Calculated properties

Si dangling bond (backed by three C) with P in place of the Si near the interface of SiO2 on the polar faces of 4H-SiC (model 3), d = 0.7 Å into 4H-SiC, interface 1: SiO2/Si-face 4H-SiC(0001) by HSE06 (remark: one site in one model; this method missed its lab check) → isotropic P-31 hyperfine coupling of the atom with the most spin at charge state +1 925.7 MHz